First-principles data

| crystal | space group | method | ρ$_{calc}$ [g/cm³] | formation energy with respect to competing phases [meV/atom] |
|---|---|---|---|---|
| K$_2$Co$_2$(SO$_4$)$_3$ | P2$_1$, monoclinic | r2SCAN+U | 3.27 | -5 |